formula, symmetry, system, method, remark, result
Pd3Se2, R32, -, DFT (PBEsol), -, K_0 108 GPa
palladium aluminum silicide (PdAl4Si), "R-3m, rhombohedral", "(11-20) facet, 8.5 Å slab", hybrid DFT (HSE06), doubtful, average DOS within approximately ±0.2 eV of the Fermi level 0.325 states/eV per atom
Zn2ZrGe2, Cmcm, "(001) surface, 5.7 Å film", PET-OMAD-S (machine-learned potential), -, surface energy per unit area 1.5 J m-2
manganese hafnium fluoride (MnHfF6), "R-3, rhombohedral", "(10-10) facet, 6.7 Å slab", DFT (PBEsol), -, E_vac − E_VBM 6.6 eV
Ga5Al2N5P2, "Cm, monoclinic", -, DFT (r2SCAN), -, harmonic mean of the directional hole effective masses 0.430 m_0
ordered CoAl0.5Ga1.5, "Pn-3m, cubic", -, PET-OMat-S (machine-learned potential), -, K_0 113 GPa
intermetallic Mg2AgPd3Zn2, "Fmmm, orthorhombic", -, DFT (r2SCAN), doubtful: it relaxed to a cell whose proportions differ from the given one's by over 8%, formation enthalpy -0.5 eV atom⁻¹
Ir2CuZn5, I4/mmm, "Rh substituting for Ir, 1 in 8", r2SCAN+D3(BJ)-ATM+SOC, doubtful: it includes the strain energy of another functional's geometry, substitution energy E_sub -0.6 eV
Ca3InN3, Cmcm, "neutral N interstitial, 28-atom cell", DFT (PBEsol), -, total magnetization of the cell 1 μ_B
molybdenum phosphide (MoP), "P3m1, trigonal", "Sr substitutional on Mo, 1/18 substitution", r2SCAN+rVV10+SOC, doubtful: it includes the strain energy of another functional's geometry, substitution energy E_sub 3.4 eV
ordered Sn0.1Ge0.1Si0.8, "P1, triclinic", "neutral Si vacancy (site 2 of 8), relative to the pure elements, supercell of 30 atoms", hybrid DFT (HSE06), doubtful: it includes the strain energy of another functional's geometry, formation energy E_f 2.9 eV
intermetallic Ru3Co2Cu(010) slab, "Amm2, orthorhombic", 5.2 Å slab, DFT (PBEsol), -, nearest-neighbor distance averaged over all atoms 2.429 Å; geometric slab thickness excluding atomic radii 3.912 Å; minimum interatomic distance 2.372 Å
potassium palladium telluride (K2Pd3Te4), "Fmmm, orthorhombic", "(001) facet, 6.7 Å slab", r2SCAN+SOC, -, theoretical minimum direct band gap 1.068 eV
intermetallic Ag6Cu(11-20) slab, "R-3m, rhombohedral", 4.3 Å slab, EAM (force field), -, surface energy per unit area 1.1 J m-2
Al2SnTe, I-42d, -, MS2, -, theoretical band gap E_g 1.4 eV
Hf2Ti5N7, R-3m, "O substituting for N (site 1 of 4), 14.3% O", rev-vdW-DF2, -, average DOS within approximately ±0.4 eV of the Fermi level 0.405 states/eV per atom
perovskite calcium ruthenium trioxide(001) slab, -, 7.9 Å slab, DFT (r2SCAN), -, nearest-neighbor distance averaged over all atoms 2.004 Å; geometric slab thickness excluding atomic radii 7.140 Å; minimum interatomic distance 1.838 Å
intermetallic Ti3TaCoAl5, "P4mm, tetragonal", -, PBEsol+DMFT, -, largest paramagnetic-state d-shell local moment at long times 0.322 μ_B; maximum equal-time d-shell moment 1.667 μ_B; effective mass enhancement 1.314
magnesium lanthanum vanadium oxide (MgLa2VO6), "R-3, rhombohedral", -, DFT (PBEsol), -, net spin moment 0.1 Bohr magnetons per atom
V3Pt2, Fmmm, -, DFT (PBEsol), -, volume 14 Å³/atom
ZrTi2Pt2NiGe3, Cm, -, DFT (r2SCAN), -, theoretical band gap E_g 0.8 eV
YAsS(010) slab, "Pnma, orthorhombic", 9.4 Å slab, HISS, -, theoretical band gap E_g 0.0 eV
VNICl3, "P-1, triclinic", -, HISS, -, theoretical band gap E_g 3.0 eV
La3AuGa3Ge2, P-62m, -, DFT (r2SCAN), -, a-axis lattice constant 7.393 Å; unit cell dimension c 4.422 Å; density ρ 7.679 g/cc; nearest-neighbor distance averaged over all atoms 2.904 Å; minimum interatomic distance 2.798 Å